DFT results

NaLi2MoF6 (space group R3), start: HSE06; spin-polarised G0W0 from HSE06; margin from the conduction edge up to the lowest empty d level by G0W0 from HSE06 0.00 eV
tetragonal NiLu2BC2 (space group P4/nmm); r²SCAN; formation energy -0.51 eV/atom
monoclinic CuLi4Cl5 (space group C2/m); GGA-PBEsol; magnetic moment 0.00 μB/atom
orthorhombic InRbH2 (space group Cmcm); GW (G0W0 from r2SCAN); theoretical band gap 1.95 eV